Formula  Symmetry  Case  Method  Remark  Result
germanium-I  -  complex formed by substitutional Al and substitutional S (Al_Ge–S_Ge), at the measured lattice, charge 0, spin 1/2, about C3v symmetry, nucleus: Ge with 4 Ge at 2.45 Å, 7.92 Å from the atom with the most spin, mean of 6 alike  DD-PBE0 on HSE06 geometries  the cell is far too small for this state; sensitive to the k-mesh  net spin on the atom (in its Voronoi cell) 0.009 electrons
rutile-phase TiO2 in which, per 16 formula units, Sb occupies 4 of the Ti sites and 1 Ti site is left empty  -  energetically most favorable arrangement found, stress-free cell (C2/m)  r2SCAN+rVV10  not checked against measurements; the rutile cell can't hold a distortion that may lower it  mean bond length of Sb 1.978 Å; shortest bond of Sb 1.918 Å; effective coordination number of Sb 6; largest displacement of Sb from its ideal site 0.09 Å; mean bond length of Ti 1.943 Å; shortest bond of Ti 1.778 Å
unmodified aluminum (111)  -  ordered monolayer of the alcohol C4H10O (R-OH → RO* + ½ H2, R = butyl), areal density 3.63 nm⁻², 1-molecule supercell  rev-vdW-DF2  -  number of gauche bonds in the tails 0 per cell; mean number of bonds to the surface 2 per molecule; mean bond length from the molecule's O to the surface's Al 1.94 Å
intermediate of the gas-phase silylation Ir(acac)(cod) + SiHCl3 → Ir(SiCl3)(cod) + Hacac  -  singlet, whose only reacting bonds are the old Ir-O and the new Ir-Si; Hacac: acetylacetone (enol), acac: acetylacetonate, cod: 1,5-cyclooctadiene  PBE0-D3(BJ)//ωB97X-D3(BJ)  not checked against measurements  enthalpy at 298 K relative to the separated reactants -86.5 kJ/mol
tantalum  Im-3m  substitutional Bi (Bi_Ta)  DFT-r2SCAN  not checked against measurements  solution energy (against bulk Bi) 0.61 eV
(101) surface of α-cristobalite SiO2 with a single-silanol density of 4.9 nm⁻²  -  O atom (in C9H17N2O3Zr; bonded to O and C; accepting an H bond from O) of the adsorbed product of the step O-Zr(C5H5)(NMe2)2* + O3 → O-Zr(C5H5)(NMe2)(NMeCH2-OOOH)* (earlier: ZrCp(NMe2)3 binds at O-H and loses NMe2 as HNMe2), adsorbate coverage of 0.61 per nm²  r2SCAN+rVV10  the product may have lower forms  bond length O-O 1.43 Å; bond length O-C 1.47 Å; hydrogen-bond length from H to its acceptor (accepted from O) 1.89 Å; height above the adsorbate-free surface's top heavy atom 1.6 Å
gaseous Hf(NMe2)  -  name: (dimethylamido)hafnium  binary-encounter-Bethe (BEB) theory on G0W0 levels//ωB97X-D3(BJ)  not checked against measurements  total electron-impact ionization cross section at 8 eV 1.45 Å²; total electron-impact ionization cross section at 10 eV 3.15 Å²; total electron-impact ionization cross section at 12 eV 4.66 Å²; total electron-impact ionization cross section at 15 eV 6.66 Å²; total electron-impact ionization cross section at 20 eV 9.78 Å²; total electron-impact ionization cross section at 30 eV 13.5 Å²
TaN  P-6m2  interstitial Na  DFT-r2SCAN  a structure wasn't relaxed in its final electronic state  Bader charge of Na 0.67 e; magnetic moment of Na 0 μB; relaxation volume 13.5 Å³; shortest Na-N distance 1.89 Å; shortest Na-Ta distance 2.34 Å
two-HF cleavage of the Si–C bond of Si(OH)F2–CH2SiH3 in aqueous solution, a cluster model of either SiC or SiCO  -  associative mechanism, 3 additional explicit waters, preformed etchant complex at 1 mol/L  r2SCAN-D4/SMD//B3LYP-D4  this method missed its lab check; B3LYP-D4 and ωB97M-V disagree, so the saddle may be misplaced  Gibbs energy barrier at 25 °C (largest rise from the reactants or any minimum reached first) 120.6 kJ/mol; log10 of the Eyring rate per bond in s⁻¹ (25 °C, 1 mol/L of preassociated etchant) -8.3
Ti3SiC2  P63/mmc  Mn on Ti's site, the lowest of the inequivalent sites  optB86b-vdW on r2SCAN geometries  not checked against measurements  solution energy (against bulk Mn and bulk Ti) 1.85 eV
wurtzite gallium nitride  P63mc  complex formed by a S-on-N substitution and a Ga monovacancy (S_N–V_Ga), net spin moment: 1 μB for charge -1, 0 μB for charge -2  DD-r2SCAN  -  mass-weighted displacement ΔQ between the charge states (-1/-2) 1.65 amu^½ Å; largest displacement of an atom between the charge states (-1/-2) 0.11 Å
monoclinic zirconia  -  complex formed by a N-on-O substitution and a Si-on-Zr substitution (N_O–Si_Zr), charge +2, spin 1/2, on the O site with 3 Zr at a mean 2.09 Å, about C1 symmetry, nucleus: O with 3 Zr at 2.05 to 2.15 Å, 2.69 Å from the atom with the most spin  DFT-HSE06  -  principal ¹⁷O hyperfine value (smallest in size) -0.74 MHz; principal ¹⁷O hyperfine value (middle in size) -1.10 MHz; principal ¹⁷O hyperfine value (largest in size) -6.92 MHz; core-polarization part of the isotropic ¹⁷O hyperfine coupling 1.40 MHz
the aqueous oxidation of the Ge-Ge bond of GeH2(GeH3)-GeH3 (a cluster model of germanium) by HO2⁻  -  1 further explicit water, etchant at 1 mol/L, one-step oxidation  LC-ωPBE-D3(BJ)/SMD//B3LYP-D4  this method missed its lab check; the change with temperature is unreliable; with so few waters the barrier may be far off; ωB97M-V's barriers for Ge and SiGe are far above those from measured etch rates  log10 of the Eyring rate per bond in s⁻¹ (80 °C, 1 mol/L of etchant) -9.2
aminated monoclinic HfO2(001), with 3.8 bridging NH2 and 3.8 bridging OH per nm²  -  band of the symmetric N-H stretch of NH2 bonded to two Hf (3 modes per cell) at the reacting site before the step N-H* + HfCl4 → N-HfCl3* + HCl, 1.1 nm² cell  r2SCAN+rVV10  such values missed their lab check in r2SCAN+rVV10  harmonic wavenumber (intensity-weighted mean) 3474 cm-1; anharmonic wavenumber (Morse estimate) 3316 cm-1; harmonic wavenumber with D in place of H 2512 cm-1
3C-SiC  F-43m  interstitial C, 3C polytype, charge +2, D2d symmetry, atom: the defect's C, with 1 C and 2 Si as neighbours  DFT-r2SCAN  -  single-atom (Einstein) wavenumber (stiffest axis, with all other atoms held) 1272 cm-1; single-atom (Einstein) wavenumber (middle axis, with all other atoms held) 666 cm-1; single-atom (Einstein) wavenumber (softest axis, with all other atoms held) 421 cm-1
amorphous InGaZnO_x (In/Ga/Zn molar ratio 2/1/2)  -  O atom (neighbours Zn at 1.99 Å (which has 4 O), In at 2.18 Å (4 O), In at 2.24 Å (5 O), In at 2.31 Å (6 O)), defect-free, melt-quenched sample 6, broadened by 1 eV, energy scale aligned to the experimental peak of ZnO  r2SCAN with half a core hole  such values missed their lab check; a learned potential made the glass  onset of the O K-edge absorption (where the cross-section reaches 0.25 Mb) 531.60 eV; centroid of the O K-edge absorption (over 528 to 548 eV) 538.11 eV; peak energy of the O K-edge absorption (1st of 2 peaks) 533.4 eV; peak energy of the O K-edge absorption (2nd of 2 peaks) 536.1 eV
amorphous In-Zn oxide (In:Zn = 1:1)  -  O atom (bonded to 4 Zn; 2.00 Å from the defect) at an O vacancy (charge +2; the missing O was bonded to 1 In and 2 Zn; nearest metals Zn at 2.0 Å, Zn at 2.1 Å, In at 2.2 Å, Zn at 3.4 Å and Zn at 3.6 Å)  DFT-r2SCAN  not checked against measurements; a learned potential made the glass; without the cell's charged background, about 0.2 eV higher per unit of positive charge; with the core hole its sign may differ  initial-state O 1s binding-energy shift (relative to its element's mean in the defect-free film) 0.45 eV; initial-state O 1s binding-energy shift (relative to the same atom without the defect) 0.46 eV
Aurivillius-phase strontium bismuth tantalate  Cmc21  Li-on-Sr substitution (Li_Sr)  DFT-r2SCAN  -  unpaired electrons (charge +1) 0.0; unpaired electrons (charge 0) 1; unpaired electrons (charge -1) 0.0
reaction (Cp)* → CHCHCHCHCH* on Al/Ru-terminated RuAl(110)  -  -  harmonic transition-state theory on optB88-vdW//rev-vdW-DF2  the same calculation in rev-vdW-DF2 missed its lab check on barriers  log10 of the forward rate constant in s⁻¹ (200 °C) 4.0; log10 of the forward rate constant in s⁻¹ (300 °C) 5.6; log10 of the forward rate constant in s⁻¹ (400 °C) 6.7; log10 of the backward rate constant in s⁻¹ (300 °C) 7.4
the reaction SiH3CH3* → CH3* + SiH3* on Si-terminated tetragonal MoSi2(112) precovered with 12.1 O per nm²  -  1.24 nm² cell  harmonic transition-state theory on r2SCAN+rVV10//rev-vdW-DF2  the same calculation in rev-vdW-DF2 missed its lab check on clean surfaces' barriers; the layer has a lower arrangement that the search missed; the surface itself rearranges; may include a further rebuilding of the surface; only an estimate, as no saddle converged  log10 of the reaction probability per collision from the gas (300 °C, if the layer doesn't block it) -9.3
layered hexagonal (held flat) Zn0.67Mg0.33O with Ca on 16.7% of the cation sites  -  stress-free, one quasi-random Zn24Mg16Ca8O48 cell  r2SCAN+rVV10  -  effective coordination number of Zn 4.6; mean bond length of Zn 2.049 Å; effective coordination number of Mg 4.7; mean bond length of Mg 2.045 Å; effective coordination number of Ca 4.9; mean bond length of Ca 2.230 Å
2H-MoTe2  P63/mmc  Pb on Mo's site  r2SCAN+rVV10  -  Bader charge of the Pb atom (defect charge +1) 0.65 e; Bader charge of the Pb atom (defect charge 0) 0.65 e; Bader charge of the Pb atom (defect charge -1) 0.64 e; Bader charge of the Pb atom (defect charge -2) 0.59 e
extra O atom at an interstitial site near the amorphous HfO2/amorphous SiO2 interface  -  on the a-SiO2 side, 4.0 Å from interface 1, bonds: 2 O at charge +2, 3 Hf at charge -2  DFT-HSE06  one site in one model; the defect moves or rebonds away from this site; its depth differs with its charge  net spin moment (charge state -2) 0.00 μB; length of the O atom's shortest bond, to Hf (charge state -2) 1.999 Å; intrinsic atomic orbital (IAO) charge of the O atom (charge state -2) -0.75 e
amorphous GeO2  -  reaction Ge-O + HBr → Ge-Br + H-O of one molecule with one Ge-O bond, at one 1.74 Å bond picked as typical, with the attacked Ge bonded to 4 O, and the leaving O to 2 Ge at an angle of 127° to the bond  transition-state theory on r2SCAN+rVV10  not checked against measurements; a learned potential made the glass; rough, as the saddle's unstable mode wasn't resolved; the attacked bond doesn't fully break; a higher saddle may lie on the way; no tunnelling or back reaction  log10 of the prefactor in s⁻¹ (including the zero-point term, 25 °C) 9.2; log10 of the rate constant in s⁻¹ (once the molecule is beside the bond, 400 °C) 1.9; log10 of the rate per bond in s⁻¹ (in equilibrium with the gas at 1 bar, 400 °C) -0.9; log10 of the prefactor in s⁻¹ (including the zero-point term, 400 °C) 10.0; log10 of the rate constant in s⁻¹ (once the molecule is beside the bond, 900 °C) 5.6; log10 of the rate per bond in s⁻¹ (in equilibrium with the gas at 1 bar, 900 °C) 1.6
rutile tin dioxide  -  Zn-on-Sn substitution (Zn_Sn), charge +2, spin 2, about C2v symmetry, nucleus: Sn with 6 O at 2.02 to 2.19 Å, 3.72 Å from the atom with the most spin, mean of 4 alike  r2SCAN on HSE06 geometries  a lower, rearranged state exists; the isotropic part lacks core polarization  isotropic ¹¹⁹Sn hyperfine coupling a 39.1 MHz; axial ¹¹⁹Sn hyperfine coupling b (A∥ = a + 2b) 1.05 MHz
Ta3N5 with an amorphous structure  -  reaction Ta-N + NH3 → Ta-NH2 + H-N of one molecule with one Ta-N bond, single representative site, r(Ta–N) = 2.06 Å, 5 N on the attacked Ta, 4 Ta on the leaving N, angles to the bond 100°/112°/134°  rev-vdW-DF2 on r2SCAN+rVV10 geometries  barely checked against measurements; a learned potential made the glass; other bonds change too; probably about 0.2 eV too low, to judge by coupled cluster on molecules; the search is unsure in glasses with a metal; the attacked bond doesn't fully break  transition-state energy (relative to the free gas and the empty glass) 2.28 eV
cubic diamond (carbon)  -  complex formed by substitutional Mg and substitutional O (Mg_C–O_C), charge +1, spin 3/2, about Cs symmetry, nucleus: Mg with 1 O at 1.72 Å and 10 C at 1.87 to 2.58 Å, part of the defect, 2.35 Å from the atom with the most spin  DFT-HSE06  the ground state is unsure; the isotropic part lacks core polarization  principal ²⁵Mg hyperfine value (smallest in size) 4.21 MHz; principal ²⁵Mg hyperfine value (middle in size) 6.82 MHz; principal ²⁵Mg hyperfine value (largest in size) 10.4 MHz
N vacancy near the interface of a Si3N4 layer on the polar faces of GaN  -  amorphous Si3N4 on GaN(000-1) (N face), interface no. 2, 2.2 Å from the interface into the Si3N4, site with 3 Si nearest neighbours  TASK  one site in one model; its rebonding leaves an atom further out short of a bond; not converged with the cell's size; the same calculation in HSE06 missed its lab check  effective correlation energy U (charge +1) 2.38 eV
gas-phase protolysis Pt(MeCp)(CH3)3 + N2H4 → Pt(NH2NH)(CH3)3 + MeCpH  -  MeCpH: 1-methylcyclopentadiene  ωB97X-D3(BJ)  -  reaction entropy at 298 K and 1 bar 20.8 J/(mol K)
amorphous In-Ga-Zn oxide (In:Ga:Zn = 3:2:1)  -  O atom (bonded to 3 In; 3.81 Å from the defect) at interstitial H (charge +1; as a hydroxyl; nearest metals Zn at 2.4 Å, Ga at 2.5 Å, Zn at 2.5 Å, In at 2.9 Å and In at 3.1 Å)  HSE06 on r2SCAN geometries  such values missed their lab check; a learned potential made the glass  quadrupole coupling C_Q of ¹⁷O 4.95 MHz
a-InGaO (In:Ga = 1:5)  -  O atom (bonded to 1 In and 2 Ga; 3.81 Å from the defect) at interstitial H (charge -1; as H on metal; nearest metals Ga at 1.5 Å, Ga at 2.2 Å, Ga at 2.6 Å, Ga at 3.2 Å and Ga at 3.3 Å)  DFT-r2SCAN  not checked against measurements; a learned potential made the glass; usually not the lowest form at this charge; without the cell's charged background, about 0.2 eV higher per unit of positive charge; with the core hole its sign may differ  initial-state O 1s binding-energy shift (relative to its element's mean in the defect-free film) 0.14 eV; initial-state O 1s binding-energy shift (relative to the same atom without the defect) 0.03 eV
a-InZnO (In:Zn = 1:2)  -  In atom (bonded to 5 O at 2.05 to 2.24 Å), sample 4, generated by quenching, no defect introduced  r2SCAN with semicore states  such values missed their lab check, which had only other elements; a learned potential made the glass  quadrupole coupling C_Q of ¹¹⁵In -145 MHz